Zn$_2$SeTe (P3m1), uniaxial strain ε = +3% along [0001] / Stillinger-Weber (force field) / frequency of the lowest Γ-point optical mode (negative values denote imaginary frequencies): 75.58 cm⁻¹
SnSeTe, sheet / DFT (PBEsol) / frequency of the lowest Γ-point optical mode (negative values denote imaginary frequencies): 29.34 cm⁻¹
Mo4SSe7 (Pm), -0.75% biaxial strain in the (001) plane / rev-vdW-DF2 / lattice constant a: 5.645 angstrom / b-axis lattice constant: 3.261 angstrom / c-axis lattice parameter: 13.00 angstrom / density: 6.721 g/cc / mean distance to the closest neighbouring atom: 2.502 angstrom / minimum first-shell distance around Se: 2.530 angstrom
Y$_2$O$_2$Se (P$\bar{3}$m1), uniaxial strain ε = +1% along [0001] / DFT (PBE) / effective mass of electrons: 0.64 m0